Computed values

compound & symmetry & system & theory & remark & specific surface energy [J/m2] \\
\hline
Ni$_{2}$Ge$_{3}$O$_{8}$ & C2/m & (001)-oriented surface, another cut & r2SCAN+U & - & 1.28 \\
raspite (PbWO$_{4}$) & P2$_{1}$/c & (10-1)-oriented surface & r2SCAN+rVV10 & - & 0.63 \\
LaAl$_{3}$Ge$_{3}$ & R-3 & (11-23)-oriented surface & r2SCAN & - & 0.66 \\
Ag$_{3}$InI$_{6}$ & C2 & (20-1)-oriented surface & r2SCAN+rVV10 & - & 0.23 \\
Sc3SiN2 & P63/mmc & (10-12) surface & r2SCAN+rVV10 & - & 2.02 \\
CdC$_{4}$HO$_{4}$N$_{3}$·2H$_{2}$O & P2$_{1}$/c & (11-1)-oriented surface & r2SCAN+rVV10 & - & 0.37 \\
Li$_{2}$Zn$_{5}$Si$_{5}$O$_{16}$ & P1 & (1-10)-oriented surface & r2SCAN+U & may be polar & 1.06 \\
Rh₂Si₂Tb (001) surface & #139 & - & r2SCAN & - & 1.68 \\
Hg3In2Se5S & R3 & (11-20) surface & r2SCAN+rVV10 & - & 0.37 \\
Lu$_{7}$Ni$_{2}$Te$_{2}$ & Imm2 & (031)-oriented surface & r2SCAN & - & 1.02 \\
cubic spinel CdCr$_{2}$O$_{4}$ & - & (211)-oriented surface & r2SCAN+U & may be polar & 1.92 \\
TiPd$_{2}$ & I4/mmm & (001)-oriented surface & r2SCAN & - & 1.79 \\
Rb$_{2}$SnTe$_{5}$ & I4/mcm & (110)-oriented surface & r2SCAN+rVV10 & - & 0.30 \\
La$_{3}$GaO$_{6}$ & Cmc2$_{1}$ & (201)-oriented surface & r2SCAN & - & 1.10 \\
PaPt$_{2}$Al & P6$_{3}$/mmc & (0001)-oriented surface & r2SCAN & - & 1.82 \\
Sc$_{4}$SbS$_{3}$ & P6$_{3}$/mmc & (10-13)-oriented surface & r2SCAN+rVV10 & - & 1.12 \\